Simulation summary

gaseous RuH(iPr-amd)(CO)2, name: dicarbonyl(N,N'-diisopropylacetamidinato)hydridoruthenium | ωB97X-D3(BJ) | Ru-H distance (center to ligand) 1.540 Å | shortest Ru-N distance (center to ligand) 2.130 Å | longest Ru-N distance (center to ligand) 2.141 Å | Ru-C distance (center to ligand) 1.868 Å | C-Ru-C angle 91 degrees | C-Ru-H angle 85 degrees